Simulation summary

crystal & system & theory & remark & Si 2p chemical shift from the average binding energy in the bulk-like region of the amorphous SiO₂ [eV] \\
\hline
a-SiO₂/(-201) β-Ga₂O₃ heterostructure & Si atom (bonded to 4 O at 1.60 to 1.63 Å; 6.1 Å into the amorphous SiO2 from the interface) in a stack & HSE06 ΔSCF & atoms' shifts narrowly missed their lab check; one small model of the interface; the frozen core made Si's shifts 12% too large in test molecules & -0.05 \\